{"compound": "pair of neutral He and La atoms in vacuum", "system": "lowest electronic state found, spin-unrestricted", "method": "scalar-relativistic r2SCAN", "number of spin-up minus spin-down electrons with the atoms 0.6 Å apart": 3, "number of spin-up minus spin-down electrons with the atoms 0.7 Å apart": 3, "number of spin-up minus spin-down electrons with the atoms 0.8 Å apart": 3, "number of spin-up minus spin-down electrons with the atoms 0.9 Å apart": 3, "number of spin-up minus spin-down electrons with the atoms 1 Å apart": 3, "number of spin-up minus spin-down electrons with the atoms 1.1 Å apart": 3}
{"compound": "pair of neutral Al and Tc atoms in vacuum", "system": "lowest electronic state found, spin-unrestricted", "method": "scalar-relativistic ωB97M-V", "remark": "unlike r2SCAN's", "number of spin-up minus spin-down electrons with the atoms 0.2 Å apart": 0.00, "number of spin-up minus spin-down electrons with the atoms 0.25 Å apart": 0.00, "number of spin-up minus spin-down electrons with the atoms 0.3 Å apart": 0.00, "number of spin-up minus spin-down electrons with the atoms 0.35 Å apart": 0.00, "number of spin-up minus spin-down electrons with the atoms 1.2 Å apart": 0.00, "number of spin-up minus spin-down electrons with the atoms 1.5 Å apart": 2}
{"compound": "an isolated pair of neutral Y and I atoms", "system": "lowest electronic state found, spin-unrestricted", "method": "scalar-relativistic LDA", "remark": "unlike r2SCAN's", "number of spin-up minus spin-down electrons with the atoms 0.5 Å apart": 2, "number of spin-up minus spin-down electrons with the atoms 1.5 Å apart": 2, "number of spin-up minus spin-down electrons with the atoms 1.6 Å apart": 0.00}
{"compound": "pair of neutral O and Hf atoms in vacuum", "system": "lowest electronic state found, spin-unrestricted", "method": "scalar-relativistic r2SCAN", "number of spin-up minus spin-down electrons with the atoms 0.5 Å apart": 2, "number of spin-up minus spin-down electrons with the atoms 0.9 Å apart": 2, "number of spin-up minus spin-down electrons with the atoms 1 Å apart": 2}
{"compound": "an isolated pair of neutral Ti and In atoms", "system": "lowest electronic state found, spin-unrestricted", "method": "scalar-relativistic r2SCAN", "number of spin-up minus spin-down electrons with the atoms 2.4 Å apart": 5}
{"compound": "pair of neutral B and Ge atoms in vacuum", "system": "lowest electronic state found, spin-unrestricted", "method": "scalar-relativistic r2SCAN", "number of spin-up minus spin-down electrons with the atoms 0.35 Å apart": 1, "number of spin-up minus spin-down electrons with the atoms 0.4 Å apart": 1, "number of spin-up minus spin-down electrons with the atoms 0.45 Å apart": 1, "number of spin-up minus spin-down electrons with the atoms 0.5 Å apart": 1, "number of spin-up minus spin-down electrons with the atoms 0.6 Å apart": 1, "number of spin-up minus spin-down electrons with the atoms 0.7 Å apart": 1}
{"compound": "pair of neutral H and C atoms in vacuum", "system": "lowest electronic state found, spin-unrestricted", "method": "scalar-relativistic LDA", "remark": "unlike r2SCAN's", "number of spin-up minus spin-down electrons with the atoms 0.25 Å apart": 1, "number of spin-up minus spin-down electrons with the atoms 0.3 Å apart": 1, "number of spin-up minus spin-down electrons with the atoms 0.35 Å apart": 1, "number of spin-up minus spin-down electrons with the atoms 0.4 Å apart": 1, "number of spin-up minus spin-down electrons with the atoms 0.45 Å apart": 1, "number of spin-up minus spin-down electrons with the atoms 0.5 Å apart": 1}
{"compound": "pair of neutral Mg and Fe atoms in vacuum", "system": "lowest electronic state found, spin-unrestricted", "method": "scalar-relativistic MP2", "remark": "less sure, as one determinant describes the pair poorly; unlike r2SCAN's", "number of spin-up minus spin-down electrons with the atoms 1.2 Å apart": 0.00}
{"compound": "pair of neutral O and Sn atoms in vacuum", "system": "lowest electronic state found, spin-unrestricted", "method": "scalar-relativistic r2SCAN", "number of spin-up minus spin-down electrons with the atoms 0.5 Å apart": 2, "number of spin-up minus spin-down electrons with the atoms 0.6 Å apart": 2, "number of spin-up minus spin-down electrons with the atoms 0.7 Å apart": 2, "number of spin-up minus spin-down electrons with the atoms 0.8 Å apart": 2, "number of spin-up minus spin-down electrons with the atoms 0.9 Å apart": 2, "number of spin-up minus spin-down electrons with the atoms 1 Å apart": 2}
{"compound": "pair of neutral Ne and Ti atoms in vacuum", "system": "lowest electronic state found, spin-unrestricted", "method": "scalar-relativistic PBE0", "remark": "unlike r2SCAN's", "number of spin-up minus spin-down electrons with the atoms 1.8 Å apart": 2, "number of spin-up minus spin-down electrons with the atoms 2 Å apart": 2, "number of spin-up minus spin-down electrons with the atoms 2.8 Å apart": 2}
{"compound": "pair of neutral Mo and Hf atoms in vacuum", "system": "lowest electronic state found, spin-unrestricted", "method": "scalar-relativistic r2SCAN", "number of spin-up minus spin-down electrons with the atoms 1.4 Å apart": 0.00, "number of spin-up minus spin-down electrons with the atoms 1.5 Å apart": 0.00, "number of spin-up minus spin-down electrons with the atoms 1.6 Å apart": 2, "number of spin-up minus spin-down electrons with the atoms 1.8 Å apart": 2, "number of spin-up minus spin-down electrons with the atoms 2 Å apart": 2}
{"compound": "pair of neutral Mg and Mn atoms in vacuum", "system": "lowest electronic state found, spin-unrestricted", "method": "scalar-relativistic MP2", "remark": "less sure, as one determinant describes the pair poorly; unlike r2SCAN's", "number of spin-up minus spin-down electrons with the atoms 1.2 Å apart": 1, "number of spin-up minus spin-down electrons with the atoms 1.3 Å apart": 1, "number of spin-up minus spin-down electrons with the atoms 1.4 Å apart": 5, "number of spin-up minus spin-down electrons with the atoms 1.6 Å apart": 5, "number of spin-up minus spin-down electrons with the atoms 2.2 Å apart": 7}